First-principles data

Compound  Space group  Case  Theory  Remark  Result
LaScCu4  Cmmm, no. 65  substitutional Fe on the Cu site, sublattice concentration 1/16  r²SCAN+rVV10  -  electronic DOS in a window of about ±0.4 eV centered on the Fermi energy 0.703 states/eV per atom; spin polarization ratio near the Fermi energy -10.22 %; total magnetization of the cell 1.864 μ_B; maximum local spin moment 2.822 μ_B
D022 NbPd3  I4/mmm  -  MS-PBEl  -  electronic DOS in a window of about ±0.4 eV centered on the Fermi energy 0.475 states/eV per atom
TaCrN  P31m  O substituting for N (site 2 of 2), 1 in 9  BEEF-vdW  -  electronic DOS in a window of about ±0.4 eV centered on the Fermi energy 0.802 states/eV per atom
Ta4Nb  I4/m, no. 87  -  PET-OMat-S (machine-learned potential)  -  cell volume per atom 18.3 Å³/atom
Ir4Co  I4/m  (110) surface, 4.2 Å film  r2SCAN  doubtful: it includes the strain energy of another functional's geometry  γ_surf 3.23 J m-2
W2Mo  C2/m, no. 12  substitutional Ta on the W site (next to 6 Mo and 2 W), sublattice concentration 1/16  r²SCAN-L  -  electronic DOS in a window of about ±0.4 eV centered on the Fermi energy 0.473 states/eV per atom
Ti3InN  C2/m, no. 12  (1 0 0) facet, 4.4 Å thick layer  r²SCAN+SOC  -  γ_surf 1.62 J m-2
BaOsFeO6  P312, no. 149  neutral Fe interstitial, 27 atoms per supercell, pure elements as reference  r²SCAN+rVV10  doubtful: it includes the strain energy of another functional's geometry  E_form -0.89 eV
VW2B2  P4/mbm, no. 127  substitutional Sn on the vanadium site, sublattice concentration 1/6  r2SCAN  -  electronic DOS in a window of about ±0.4 eV centered on the Fermi energy 0.402 states/eV per atom
GaAlAsSb  Pmc2_1, no. 26  -  HSE06  -  calculated bandgap energy 0.88 eV
GeSe2  I-42d, no. 122  substitutional Ti on the Ge site, sublattice concentration 1/16  r2SCAN  -  lattice parameter along the a axis 5.949 Å; unit-cell parameter c 9.580 Å; ⟨d⟩ from the doped site to its 4 NNs 2.403 Å; relative change in volume per atom 0.178 %
ScW  P4/nmm, no. 129  (1 0 0) facet, 11.2 Å thick layer  r²SCAN+SOC  -  work function 3.51 eV